Calculated properties

| Compound | Symmetry | System | Functional | Remark | Result |
|---|---|---|---|---|---|
| monoclinic ZrO2 | P21/c | Ca on Zr's site next to Ti on Zr's site, charge -1, spin 1/2, about C1 symmetry, nucleus: O with 3 Zr at 2.06 to 2.15 Å, 2.74 Å from the atom with the most spin | PBEsol on HSE06 geometries | this charge is never the stable one | isotropic ¹⁷O hyperfine coupling a -2.77 MHz; axial ¹⁷O hyperfine coupling b (A∥ = a + 2b) -4.93 MHz; quadrupole coupling eQVzz/h of ¹⁷O -0.38 MHz; net spin on the atom (in its Voronoi cell) 0.030 electrons |
| short-circuited Ir(111)/Hf0.5Zr0.5O2(111)/Ir(111) capacitor with the film in the ferroelectric Pca2_1 phase | - | 6 cation planes thick, ordered alloy, fcc Ir strained to fit the film, abrupt single-domain model, polarization counted from cubic fluorite, with 1/2 O removed and 1/2 N added for each outermost cation at its top interface, polarized toward the top interface | TASK on r2SCAN+rVV10 geometries | not checked against measurements | out-of-plane electric field in the film (negative if it opposes the polarization) -2.8 MV/cm |
| V_O with extra F near the Al2O3-on-4H-SiC(0001) interface | - | 0.8 Å into the amorphous Al2O3 from interface 1, the Si face, (0001), of 4H-SiC against Al2O3 | HISS | one site in one model; includes a wider rearrangement of the stack; not checked against measurements | passivation reaction energy (negative if exothermic) exchanging atoms with F2 molecules (Fermi level at mid-gap of 4H-SiC) -5.78 eV; passivation reaction energy (negative if exothermic) from HF, releasing 1/2 H2 (Fermi level at mid-gap of 4H-SiC) -2.74 eV |
| amorphous Al3O3N | - | reaction Al-O + H2 → Al-H + H-O of one molecule with one Al-O bond, at one 1.76 Å bond picked as typical, with the attacked Al bonded to 2 O and 2 N, and the leaving O to 3 Al at angles of 93° and 137° to the bond, in the product | r2SCAN+rVV10 | a learned potential made the glass; other bonds change too; the attacked bond doesn't fully break | Bader charge of the attacked Al 2.43 e; Bader charge of the leaving O -1.54 e; Bader charge of the molecule's attacking H -0.78 e; Bader charge of the transferred H 0.63 e |
| atomic N adsorbed on hydroxylated MgO(111), with 13.1 bridging OH per nm² | - | coverage 1.09 per nm², reacted: NH (with H from the surface, on O) | HSE06-D3//r2SCAN+rVV10 | not checked against measurements; other products may be lower | reactive adsorption energy from the gas (negative if exothermic) -2.18 eV |
| Ge–O bond breaking by HF(aq) in the oxide of SiGe modeled as a Ge(OH)F2-OSiH3 cluster | - | 3 further explicit waters, etchant at 1 mol/L, associative path | B3LYP-D4/C-PCM | this method missed its lab check; another path, with a much lower barrier, may be taken instead | Gibbs energy rise at 25 °C (between the two points that set ωB97M-V's barrier) 41.7 kJ/mol |
| niobium carbide | Fm-3m, No. 225 | Cr diffusing by the vacancy mechanism, on Nb's site, paired with a vacancy of Nb | PBEsol on r2SCAN geometries | - | magnetic moment of Cr (at the transition state) 0 μB |
| adsorbed Au monomer on compressively strained Cu(110) (3%, biaxial) | - | - | transition-state theory on r2SCAN+rVV10 | not checked against measurements | rate per path of hopping in the second easiest direction (25 °C) 8.5e-05 s⁻¹; rate per path of hopping in the second easiest direction (100 °C) 0.17 s⁻¹; rate per path of hopping in the second easiest direction (250 °C) 990 s⁻¹; rate per path of hopping in the second easiest direction (400 °C) 120000 s⁻¹ |
| amorphous ternary oxide containing indium and gallium in a mole ratio of 1 to 1 | - | O atom (bonded to 2 In and 1 Ga; 2.55 Å from the defect) at an O vacancy holding two H (charge 0; as two H on metals; the missing O was bonded to 2 In and 1 Ga; nearest metals Ga at 1.7 Å, In at 2.2 Å, In at 2.2 Å, In at 3.6 Å and Ga at 3.7 Å) | HSE06 on r2SCAN geometries | such values missed their lab check; a learned potential made the glass | quadrupole coupling C_Q of ¹⁷O 6.06 MHz |
| isolated Ni adatom on a freestanding 2H-phase WSe2 monolayer biaxially stretched by 4% | - | - | r2SCAN+rVV10 | the same atoms are lower as another defect; not checked against measurements | binding energy of the free neutral atom to the sheet (positive if bound) 2.80 eV |
| rock-salt titanium nitride | Fm-3m, No. 225 | diffusion of the Mn_Ti-V_Ti complex, path: the lowest for long-range travel | PBEsol | not checked against measurements | migration barrier 3.34 eV |
| ZrSi2 | Cmcm | free-standing 0.55 nm thick (001) film, 3 atomic layers, 300 K, current along [100] | r²SCAN | not checked against measurements | ballistic conductance per width (Fermi level shifted by -0.2 eV) 4.81 G₀/nm; ballistic conductance per width (Fermi level shifted by -0.1 eV) 4.97 G₀/nm; ballistic conductance per width (Fermi level shifted by +0.1 eV) 5.36 G₀/nm; ballistic conductance per width (Fermi level shifted by +0.2 eV) 5.06 G₀/nm |
| trinickel silicide | Pm-3m, No. 221 | Cr in an interstitial position | RPBE on r2SCAN geometries | not checked against measurements; it pushes an atom of Ni off its site | solution energy (against bulk Cr) 3.78 eV |
| amorphous ternary oxide containing indium and gallium in a mole ratio of 3 to 1 | - | O atom (bonded to 2 In and 1 Ga; 2.94 Å from the defect) at an O vacancy holding one H (charge +1; as H on metal; the missing O was bonded to 3 In and 1 Ga; nearest metals In at 2.1 Å, In at 2.1 Å, Ga at 2.4 Å, In at 2.6 Å and In at 3.6 Å) | HSE06 on r2SCAN geometries | such values missed their lab check; a learned potential made the glass | quadrupole coupling C_Q of ¹⁷O 4.84 MHz |
| originally unterminated anatase TiO2(001) in which 3.1 oxygen atoms per nm² have each been exchanged for 2 chlorine | - | removal of one surface atom as TiCl4(g), 1.28 nm² cell | rev-vdW-DF2//r2SCAN+rVV10 | not checked against measurements; a rebuilt layer, which a real surface needn't reach; an upper bound; the starting surface has a lower form | removal energy (at the easiest site found, with any ligands taken from the surface) 2.82 eV |
| formation of H2O and Si(OH)3(OSiH2F) from H2O2 and Si(OH)3(SiH2F) in aqueous solution | - | undissociated molecules at 1 mol/L in pure water, no explicit solvent | ωB97M-V/C-PCM//B3LYP-D4 | checked against only a few measurements | Gibbs energy of reaction at 25 °C -584.1 kJ/mol |
| the reaction CO* → C* + O* on Hf/N-terminated HfN(100) | - | - | rev-vdW-DF2 | this method missed its lab check; the barrier may be too low, as DFT didn't follow the whole path | activation barrier from the adsorbed reactant 0.86 eV; energy of the transition state relative to the gas-phase reactant -0.30 eV |
| first transition structure for H3O⁺-assisted scission of the Sn-O bond of Sn(OH)-OSnOH, a molecular model of SnO, by HF in water | - | 3 further explicit waters, etchant at 1 mol/L, its parts already together, a path on which the metal first binds the new group; at this point: Sn-F forms | B3LYP-D4/C-PCM | - | Sn-O distance (bond to the leaving group) 2.140 Å; magnitude of the imaginary frequency 86 cm-1; Sn-F distance (forming bond) 2.988 Å; angle between the forming bond and the bond to the leaving group 75 degrees |
| a-Nb2O5 | - | reaction Nb-O + H2 → Nb-H + H-O of one molecule with one Nb-O bond, at one 3.99 Å bond picked for a low transition state, with the attacked Nb bonded to 6 O, and the leaving O to 2 Nb at angles of 55° and 167° to the bond | PBE0-D3(BJ) on r2SCAN+rVV10 geometries | the same calculation in r2SCAN+rVV10 missed its lab check on reaction energies; a learned potential made the glass; other bonds change too; the search is unsure in glasses with a metal; reducing the cations instead may be far more favourable; the attacked bond doesn't fully break; counted from a lower form of the glass | reaction energy (from the free gas and the empty glass, negative if favourable) 0.19 eV |
| 3C-silicon carbide | - | substitutional Ni on the Si site, 3C polytype, charge 0, spin 1, about Cs symmetry, nucleus: C with 4 Si at 1.88 to 1.89 Å, 4.76 Å from the atom with the most spin, mean of 2 alike | HSE06 | - | principal ¹³C hyperfine value (smallest in size) 3.86 MHz; principal ¹³C hyperfine value (middle in size) 3.89 MHz; principal ¹³C hyperfine value (largest in size) 6.97 MHz; core-polarization part of the isotropic ¹³C hyperfine coupling -0.91 MHz |
| monoclinic gallium oxide | - | substitutional C on the O site complexed with substitutional C on the O site, charge +1, spin 1/2, on the O site with 3 Ga at a mean 1.91 Å and the O site with 3 Ga at a mean 1.91 Å, about Ci symmetry, nucleus: Ga with 3 O at 1.81 to 1.87 Å and 1 C at 1.97 Å, 1.97 Å from the atom with the most spin, mean of 2 alike | r2SCAN on HSE06 geometries | - | quadrupole coupling eQVzz/h of ⁶⁹Ga -17.9 MHz; net spin on the atom (in its Voronoi cell) 0.086 electrons |
| α-AlF3(01-12) at its fivefold site | - | ligand transfer F* + SiCl3(CH3) → Cl* + SiFCl2(CH3), which hands Cl to a top Al atom (originally bonded to 5 F), 1.92 nm² cell | transition-state theory on HSE06-D3(BJ)//r2SCAN+rVV10 | r2SCAN+rVV10 missed its lab check on barriers; the products lie above the transition state | log10 of the rate of crossing the barrier in s⁻¹ (from the gas at 1 Torr, per free site, 250 °C) 3.8; log10 of the rate of crossing the barrier in s⁻¹ (from the gas at 1 Torr, per free site, 350 °C) 3.2; log10 of the rate constant of crossing the barrier in s⁻¹ (from the adsorbed state, 150 °C) 8.0; log10 of the rate constant of crossing the barrier in s⁻¹ (from the adsorbed state, 250 °C) 8.7; log10 of the rate constant of crossing the barrier in s⁻¹ (from the adsorbed state, 350 °C) 9.3 |
| fluorinated alpha-Al2O3 (0001) bearing 5.1 on-top F/nm² and 5.1 bridge-bonded F/nm² | - | recoil ejection of AlF2 from the surface, kick along the outward normal to the group AlF2 as a whole with ligands that it shared with its neighbours, which has 2 Al-O and 2 F-Al bonds to the surface and whose Al lies 1.61 Å below the highest atom, 1.37 nm² cell at 0 K | r2SCAN+rVV10 on r2SCAN geometries | not checked against measurements | frozen-atom removal energy (to take neutral AlF2 far away with every atom frozen) 11.26 eV |
| amorphous ternary oxide containing indium and gallium in a mole ratio of 2 to 1 | - | In atom (bonded to 5 O and 1 H; to 6 O without the defect; 2.27 Å from the defect) at an O vacancy holding one H (charge -1; as H on metal; the missing O was bonded to 2 In and 1 Ga; nearest metals Ga at 1.9 Å, In at 2.2 Å, In at 2.3 Å, In at 3.0 Å and In at 3.6 Å) | r²SCAN | such values missed their lab check, which had only other elements; a learned potential made the glass; it may ionize in a larger cell; metals trap two of the electrons, and in HSE06 such forms are almost never as stable as charge +1; includes a lasting rearrangement of the glass | quadrupole coupling C_Q of ¹¹⁵In 238 MHz; field-gradient asymmetry η 0.29 |